Calculated properties

Calculations on AgCl4Nd [P3] with r2SCAN+rVV10 (on a learned potential's structures, which DFT didn't relax again where its forces were small, with any size correction from that potential's own relaxations) yield an activation energy for chlorine migration by the vacancy mechanism along the most favourable path of 0.43 eV. With r2SCAN+rVV10 (on a learned potential's structures, which DFT didn't relax again where its forces were small, with any size correction from that potential's own relaxations), we obtain for Cl4LiNd [I41/a] an activation energy for chlorine migration by the vacancy mechanism along the most favourable path of 0.41 eV.